{"compound": "gallium mononitride", "space_group": "P6₃mc", "system": "(10-10) cleavage through a layer of substitutional Al on Ga sites, hexagonal wurtzite, aluminum sheet concentration 1.51 atoms per nm² or 1 for every 4 primitive 2D cells, uncharged cell, split between atomic planes spaced 1.84 Å, each surface exposing both Ga and N", "method": "DFT-r2SCAN", "remark": "not checked against measurements", "change in the rigid work of separation per Al atom (from the pure crystal's) [eV]": 0.47, "peak traction (in rigid separation) [GPa]": 37.8, "relative change in the peak traction (from the pure crystal's) [%]": 1.3}